DFT results

At the PBE0-D3(BJ) on r²SCAN+rVV10 geometries level, the reaction Ge-Se + HCl → Ge-Cl + H-Se of one molecule with one Ge-Se bond in GeSe2 (amorphous) (avg. over 3 typical bond sites) (remark: barely checked against measurements; a learned potential made the glass; probably about 0.2 eV too low, to judge by coupled cluster on molecules) shows a transition state energy E_TS (referenced to the free gas and pristine glass) of 1.11 eV and a barrier height from the molecule's lowest-energy configuration adjacent to the bond of 1.06 eV.

According to RPBE//rev-vdW-DF2, Al(CH3)F2 adsorbed on Rh(100) (remark: the same calculation in rev-vdW-DF2 missed its lab check; some starts fell apart, so it may be short-lived) has an adsorption energy (negative values indicate binding) of -0.47 eV and a formation energy (reference phases: Al(s), CH4(g), HF(g), H2(g)) of -2.35 eV.

According to r²SCAN+rVV10, a 6-atom Al cluster on β-Si3N4(10-10) with 4.5 NH2 and 4.5 NH per nm² (minimum-energy configuration found, non-reacted with the surface) (remark: this method missed its lab check; may include a change of the surface itself) has an E_b = [n E_adatom/slab − E_cluster/slab − (n − 1) E_slab]/n of 1.25 eV and an E_(N−1) + E_1 − E_N (adsorbed clusters and isolated adatom) of 1.80 eV.

At the ωB97M-V/SMD//B3LYP-D4 level, the aqueous cleavage of the Si-O bond of SiH(CH3)2-OSiH3 (a cluster model of a silylated oxide or low-k film) by water (3 further explicit waters, in pure water, direct path with no adduct) (remark: this method missed its lab check; the change with temperature is unreliable) shows an overall free-energy barrier ΔG‡ (80 °C, largest climb from the reactants or any earlier minimum) of 130.9 kJ/mol, a base-10 logarithm of the per-bond Eyring rate (s⁻¹) in neat water at 80 °C of -6.5, an overall free-energy barrier ΔG‡ (160 °C, largest climb from the reactants or any earlier minimum) of 145.7 kJ/mol and a base-10 logarithm of the per-bond Eyring rate (s⁻¹) in neat water at 160 °C of -4.6.

At the r2SCAN meta-GGA level, an ordered alloy with iridium at a site fraction x = 1/8 on the titanium sublattice of titanium nitride (Fm-3m) (neutral Ti7IrN8 cell of symmetry Fm-3m) (remark: good to about 1 Å³) shows a solute-induced change in volume ΔV per atom of iridium, referenced to the pure matrix of 2.2 Å^3.

At the r²SCAN-D4/SMD//B3LYP-D4 level, the aqueous cleavage of the Ge-O bond of Ge(OH)3-OGe(OH)3 (a cluster model of GeO2) by F⁻ (2 further explicit waters, etchant at 1 mol/L, associative path) (remark: this method missed its lab check) shows an overall free-energy barrier ΔG‡ (25 °C, largest climb from the reactants or any earlier minimum) of 52.6 kJ/mol and a per-bond log10 TST rate (rate in s⁻¹) for 1 M etchant at T = 25 °C of 3.6.

According to harmonic transition-state theory on optB88-vdW//rev-vdW-DF2, the reaction AlFI* → AlI* + F* on Al-terminated NiAl(100) (remark: the same calculation in rev-vdW-DF2 missed its lab check on barriers) has a log10 of the forward rate constant in s⁻¹ at 200 °C of 9.6, a log10 of the forward rate constant in s⁻¹ at 300 °C of 10.1, a log10 of the forward rate constant in s⁻¹ at 400 °C of 10.5 and a log10 of the site-normalized backward rate constant in s⁻¹ at unit coverages, 300 °C of 6.3.

At the HSE06 hybrid DFT level, the complex formed by a B-on-Si substitution and a Sc-on-Si substitution in 4H-silicon carbide (4H polytype, charge -1, spin 1/2, on the hexagonal site of Si and the quasi-cubic site of Si, about Cs symmetry, nucleus: B with 4 C at 1.69 to 1.82 Å, part of the defect, 1.69 Å from the atom with the most spin) (remark: in a test radical the isotropic part was over 25% off the all-electron value) shows a smallest-magnitude ¹¹B A-tensor principal component of -19.1 MHz, a middle ¹¹B hyperfine tensor eigenvalue (ordered by magnitude) of -23.2 MHz, a boron-11 HFC principal value (largest in magnitude) of -24.6 MHz and a core spin-polarisation contribution to the ¹¹B Fermi contact term of 1.46 MHz.